| formula | symmetry | functional | result |
|---|---|---|---|
| niobium cobalt phosphide NbCoP | Pnma | GGA-PBEsol | transport spin polarisation Pt (negative for minority spin) 0.0 % |
| La3ZrBi2Sb3 | P63/mcm | r²SCAN+rVV10 | transport spin polarisation Pt (negative for minority spin) 0.0 %; root-mean-square Fermi speed ⟨v_F²⟩^(1/2) 5.02 10⁵ m/s; minimum directional plasma frequency 1.49 eV; resistivity × mean free path (ρλ) 38.2 10⁻¹⁶ Ω m²; ρλ along the best axis 19.2 10⁻¹⁶ Ω m²; resistivity × electron MFP, worst axis 75.7 10⁻¹⁶ Ω m² |
| AlV₄C₃ MAX phase | - | r²SCAN | transport spin polarisation Pt (negative for minority spin) 0.0 %; minimum directional plasma frequency 1.56 eV; largest principal plasma frequency 2.88 eV; resistivity × mean free path (ρλ) 21.8 10⁻¹⁶ Ω m²; ρλ along the best axis 17.3 10⁻¹⁶ Ω m²; resistivity × electron MFP, worst axis 45.1 10⁻¹⁶ Ω m² |
| strontium lanthanum aluminum silicide Sr₅LaAlSi₅ | Amm2 | r²SCAN | transport spin polarisation Pt (negative for minority spin) 0.0 %; minimum directional plasma frequency 1.29 eV; largest principal plasma frequency 1.80 eV; resistivity × mean free path (ρλ) 67.1 10⁻¹⁶ Ω m²; ρλ along the best axis 57.2 10⁻¹⁶ Ω m²; resistivity × electron MFP, worst axis 87.8 10⁻¹⁶ Ω m² |
| YCI | C2/m | r²SCAN+rVV10 | transport spin polarisation Pt (negative for minority spin) 0.0 % |
| cerium beryllium boride CeBeB | P-62m | r²SCAN | transport spin polarisation Pt (negative for minority spin) 0.0 % |
| LaMg2NiIn2 | Cmcm | r²SCAN | transport spin polarisation Pt (negative for minority spin) 0.0 %; minimum directional plasma frequency 2.91 eV; largest principal plasma frequency 4.83 eV; resistivity × mean free path (ρλ) 18.1 10⁻¹⁶ Ω m²; ρλ along the best axis 10.9 10⁻¹⁶ Ω m²; resistivity × electron MFP, worst axis 31.0 10⁻¹⁶ Ω m² |
| lanthanum copper phosphide LaCuP₂ | I4/mmm | r²SCAN+rVV10 | transport spin polarisation Pt (negative for minority spin) 0.0 %; root-mean-square Fermi speed ⟨v_F²⟩^(1/2) 8.77 10⁵ m/s; minimum directional plasma frequency 1.00 eV; resistivity × mean free path (ρλ) 21.4 10⁻¹⁶ Ω m²; ρλ along the best axis 14.6 10⁻¹⁶ Ω m²; resistivity × electron MFP, worst axis 363.8 10⁻¹⁶ Ω m² |
| intermetallic ScZn₃ | P6₃/mmc | r²SCAN+rVV10 | transport spin polarisation Pt (negative for minority spin) 0.0 %; root-mean-square Fermi speed ⟨v_F²⟩^(1/2) 5.82 10⁵ m/s; minimum directional plasma frequency 4.58 eV; resistivity × mean free path (ρλ) 13.3 10⁻¹⁶ Ω m²; ρλ along the best axis 11.4 10⁻¹⁶ Ω m²; resistivity × electron MFP, worst axis 14.5 10⁻¹⁶ Ω m² |
| barium palladium phosphide Ba₄Pd₄P₃ | R3 | r²SCAN | transport spin polarisation Pt (negative for minority spin) 0.0 %; minimum directional plasma frequency 1.24 eV; largest principal plasma frequency 1.74 eV; resistivity × mean free path (ρλ) 47.1 10⁻¹⁶ Ω m²; ρλ along the best axis 32.1 10⁻¹⁶ Ω m²; resistivity × electron MFP, worst axis 61.6 10⁻¹⁶ Ω m² |
| rubidium barium gold antimonide Rb₂BaAu₃Sb₃ | P6₃/mcm | r²SCAN+rVV10 | transport spin polarisation Pt (negative for minority spin) 0.0 %; root-mean-square Fermi speed ⟨v_F²⟩^(1/2) 5.77 10⁵ m/s; minimum directional plasma frequency 0.46 eV; resistivity × mean free path (ρλ) 27.6 10⁻¹⁶ Ω m²; ρλ along the best axis 18.8 10⁻¹⁶ Ω m²; resistivity × electron MFP, worst axis 436.8 10⁻¹⁶ Ω m² |
| neodymium platinum oxide NdPt₂O₄ | I4₁/a | r²SCAN+rVV10 | transport spin polarisation Pt (negative for minority spin) 0.0 %; root-mean-square Fermi speed ⟨v_F²⟩^(1/2) 2.78 10⁵ m/s; resistivity × mean free path (ρλ) 22.8 10⁻¹⁶ Ω m²; ρλ along the best axis 15.7 10⁻¹⁶ Ω m²; largest principal plasma frequency 3.66 eV; ħω_p,max − ħω_p,min 3.18 eV |
| Th₄Si₃Te₂ | P-3m1 | GGA-PBEsol | transport spin polarisation Pt (negative for minority spin) 0.0 %; intermediate-to-minimum plasma frequency ratio 4.7 |
| scandium iridium silicide Sc₃Ir₂Si₃ | Cmcm | r²SCAN | transport spin polarisation Pt (negative for minority spin) 0.0 %; minimum directional plasma frequency 1.68 eV; largest principal plasma frequency 2.89 eV; resistivity × mean free path (ρλ) 28.3 10⁻¹⁶ Ω m²; ρλ along the best axis 18.1 10⁻¹⁶ Ω m²; resistivity × electron MFP, worst axis 46.2 10⁻¹⁶ Ω m² |
| Zr₄P₃Te₂ | R-3m | GGA-PBEsol | transport spin polarisation Pt (negative for minority spin) 0.0 %; ħω_p,max − ħω_p,min 2.86 eV |
| lutetium gold germanide LuAuGe | P6₃mc | r²SCAN | transport spin polarisation Pt (negative for minority spin) 0.0 %; minimum directional plasma frequency 0.97 eV; largest principal plasma frequency 1.47 eV; resistivity × mean free path (ρλ) 123.4 10⁻¹⁶ Ω m²; ρλ along the best axis 103.7 10⁻¹⁶ Ω m²; resistivity × electron MFP, worst axis 198.5 10⁻¹⁶ Ω m² |